Simulation summary

We ran r2SCAN+rVV10 on the etch step (*Cl)(*PCl)InCl2 → the surface without it + InCl3(g) (InCl3 leaving; once the site has reacted with 3 Cl2) on clean InP(110) (surface area of 1.47 nm² per cell) (remark: it's only for a move to another site; the saddle may be that of another motion) and found that its In-P separation at the saddle point (bond broken in the reaction) is 2.81 Å, its Cl-In separation at the saddle point (bond broken in the reaction) is 2.93 Å and its lower bound on the magnitude of the transition-state imaginary frequency is 64 cm^-1.